We ran PBEsol on Mg4Zn3O7 [R-3m] (+3% uniaxial strain along [1-100], other dimensions held) and found that its direction-averaged hole mass mh (harmonic mean) is 1.249 m₀, its elastic strain energy is 7.558 meV atom⁻¹ and its uniaxial stress (tension positive) is 8.659 GPa. When Sn2PtS5Se [Cm, No. 8] ((100) biaxial strain, ε∥ = +3%, ε⊥ = 0) is calculated with PBE, the direction-averaged hole mass mh (harmonic mean) is 0.492 m₀. We ran PBE on Ga4AlP5 [Cm, No. 8] and found that its direction-averaged hole mass mh (harmonic mean) is 0.231 m₀. We ran PBE on MgSnSi2O7 [C2, No. 5] (remark: doubtful) and found that its direction-averaged hole mass mh (harmonic mean) is 2.381 m₀. When ferroelectric orthorhombic ZrO2 (biaxially strained by -1.2% in the (100) plane) is calculated with PBE, the direction-averaged hole mass mh (harmonic mean) is 2.061 m₀, the elastic strain energy is 4.341 meV atom⁻¹ and the average in-plane stress (tensile positive) is -4.875 GPa. When LaOBiS2 [P4/nmm, No. 129] (under uniaxial strain of +1.5% in the [110] direction) is calculated with PBE+D3(BJ), the direction-averaged hole mass mh (harmonic mean) is 1.788 m₀, the elastic strain energy is 2.225 meV atom⁻¹ and the uniaxial stress (tension positive) is 2.081 GPa. We ran TPSS on HfSiC2 [R3m, No. 160] (remark: doubtful) and found that its direction-averaged hole mass mh (harmonic mean) is 1.121 m₀. We ran r2SCAN+rVV10 on MoBr6 [Im-3m, No. 229] (remark: doubtful) and found that its direction-averaged hole mass mh (harmonic mean) is 2.405 m₀. When BaCaZr2O6 [Fm-3m, No. 225] is calculated with PBEsol+U (remark: doubtful), the direction-averaged hole mass mh (harmonic mean) is 1.240 m₀. We ran GLLB-SC on CuI [P3m1, No. 156] (biaxially strained by -2% in the (0001) plane) and found that its direction-averaged hole mass mh (harmonic mean) is 0.568 m₀. As measured, unstrained CuI (F-43m) has a hole mass of 1.4 m_e (from emission band temperature shift, exciton-electron collision emission). We ran BLYP on B-Nb2O5 [C2/c] (-1.5% uniaxial strain along [100]) (remark: doubtful) and found that its direction-averaged hole mass mh (harmonic mean) is 2.727 m₀. When BaSrTi2O6 [P4/mmm, No. 123] (biaxially strained by +0.75% in the (001) plane) is calculated with LDA (remark: doubtful), the direction-averaged hole mass mh (harmonic mean) is 1.108 m₀. When In3Al2As4P [R3m, No. 160] is calculated with PBE (remark: doubtful: the gap is so narrow that the bands may be inverted), the direction-averaged hole mass mh (harmonic mean) is 0.073 m₀. When GeHf2N4 [Pm, No. 6] is calculated with PBE (remark: doubtful), the direction-averaged hole mass mh (harmonic mean) is 2.125 m₀. We ran PBE on Ba2ZrTiO6 [Pmm2, No. 25] (+2.25% [001]/[100] shear strain) (remark: doubtful: the cells may differ in a second way, such as a distortion that only some of them made, so their differences needn't come from the stated change) and found that its direction-averaged hole mass mh (harmonic mean) is 1.311 m₀, its elastic strain energy is -4.320 meV atom⁻¹ and its shearing stress (τ) is 1.350 GPa. When NaLi2CuHfSe4 [P-42m, No. 111] is calculated with PBEsol (remark: doubtful), the direction-averaged hole mass mh (harmonic mean) is 1.305 m₀. We ran PBEsol on Al3P2As [P3m1] and found that its direction-averaged hole mass mh (harmonic mean) is 0.381 m₀. When Li2NbAsO6 [R3, No. 146] (under uniaxial strain of +3% in the [0001] direction) is calculated with PBEsol (remark: doubtful), the direction-averaged hole mass mh (harmonic mean) is 2.594 m₀. When TiRuO3 [R3c, No. 161] (at a pressure of 2.5 GPa) is calculated with PW91, the direction-averaged hole mass mh (harmonic mean) is 0.866 m₀. When Ag2CO3 [C2/m, No. 12] (at a pressure of 5 GPa) is calculated with PBE (remark: doubtful: the gap is so narrow that the bands may be inverted), the direction-averaged hole mass mh (harmonic mean) is 1.493 m₀. We ran PW91 on rhombohedral Al4C3 [R-3m, No. 166] (biaxially strained by +1.6% in the (0001) plane) and found that its direction-averaged hole mass mh (harmonic mean) is 0.699 m₀, its elastic strain energy is 7.438 meV atom⁻¹ and its average in-plane stress (tensile positive) is 6.222 GPa. We ran r2SCAN on Cd3ZnSe2Te2 [Cm, No. 8] (under uniaxial strain of -1% in the [001] direction) and found that its direction-averaged hole mass mh (harmonic mean) is 0.226 m₀, its elastic strain energy is 0.492 meV atom⁻¹ and its uniaxial stress (tension positive) is -0.462 GPa. We ran AM05 on Al2PAs [Cm] and found that its direction-averaged hole mass mh (harmonic mean) is 0.283 m₀. We ran PBE on Ge2Bi2Te5 [Cm] (remark: doubtful: the gap is so narrow that the bands may be inverted) and found that its direction-averaged hole mass mh (harmonic mean) is 0.285 m₀. When Ga3AlN4 [P3m1, No. 156] is calculated with GLLB-SC, the direction-averaged hole mass mh (harmonic mean) is 0.678 m₀. We ran LDA on Hf3SnO8 [P-4m2, No. 115] (remark: doubtful) and found that its direction-averaged hole mass mh (harmonic mean) is 1.527 m₀. We ran PBE on RbCs4F3Br2 [P4/mmm] and found that its direction-averaged hole mass mh (harmonic mean) is 1.484 m₀. We ran PBEsol on YNbO4 [P-1, No. 2] and found that its direction-averaged hole mass mh (harmonic mean) is 1.868 m₀ and its total energy with respect to the P-4m2 structure is -177.2 meV atom⁻¹. We ran GLLB-SC on TiSnS4 [P3m1, No. 156] and found that its direction-averaged hole mass mh (harmonic mean) is 0.818 m₀. We ran PBE on InGaAlAs3 [P3m1, No. 156] (remark: doubtful: the gap is so narrow that the bands may be inverted) and found that its direction-averaged hole mass mh (harmonic mean) is 0.068 m₀. We ran r2SCAN+rVV10 on Pb7Bi4Se13 [C2/m, No. 12] (under uniaxial strain of -0.5% in the [100] direction) and found that its direction-averaged hole mass mh (harmonic mean) is 0.632 m₀. When Pb3Ti2SnO9 [Pm, No. 6] is calculated with PBE (remark: doubtful), the direction-averaged hole mass mh (harmonic mean) is 0.685 m₀.